Simulation summary

r2SCAN meta-GGA run on ordered Ge₀.₇₅Si₀.₂₅ in P2/m, As dopant on a Ge site (next to 3 Ge and 1 Si), 1 in 24 finished: substitutional energy = 0.54 eV
PBE+D3(BJ) run on ordered GaSe₀.₅S₀.₅ in P6̄m2, Cd dopant on a Ga site (next to 1 Ga and 3 Se), 1 in 16 (remark: doubtful: the moment doesn't fit the electron count, so bands are partly filled on this k-mesh) finished: total spin magnetic moment of the cell = 0.555 Bohr magnetons, maximum local spin moment = 0.025 Bohr magnetons
PW91 run on Al₄Hf₂C₅ in R3̄m finished: density of electronic states g(E) within roughly 0.4 eV on either side of the Fermi level = 0.148 states/eV per atom
MACE-MPA-0 (machine-learned potential) run on ordered Mg₀.₅Hg₀.₅S in R3m, neutral vacant Mg site, 28-atom cell, from the pure elements finished: formation energy = 4.64 eV
GGA-PBEsol run on Ti₂PtNiGe₂ in R3m, (112̄0) surface plane, 8.1 Å film finished: IP = 4.24 eV
r2SCAN meta-GGA run on CsPbBr2Cl in P4/mmm finished: mh* (harmonic average over directions) = 0.189 mₑ
r2SCAN meta-GGA run on Ca₃Ga₈ in Immm finished: unit-cell parameter a = 4.266 Å, unit-cell parameter b = 4.294 Å, c-axis lattice parameter = 25.49 Å
DFT-LDA run on CoAgAl₂ in P4/mmm finished: magnetic moment per atom = 0.13 Bohr magnetons per atom